DFT results

compound  space group  case  method  remark  energy relative to the ordered P63mc structure [meV/atom]
SbSeBr  P3m1  P3m1 order with 25% unlike pairs  rSCAN  doubtful: it includes the strain energy of another functional's geometry  171.5